According to BEEF-vdW, Al4RhCu3 [Cmmm, No. 65] has a volume per atom of 13.5 Å3/atom.

At the r2SCAN meta-GGA level, V2Al3Fe6Si [Cmmm, No. 65] shows a volume per atom of 11.1 Å3/atom.

According to r2SCAN+D3(BJ), GaCaSrSbO6 [I-4, No. 82] has a volume per atom of 11.7 Å3/atom.

According to r2SCAN meta-GGA, VRuAgAu [Pmmm] (remark: doubtful) has a volume per atom of 15.5 Å3/atom.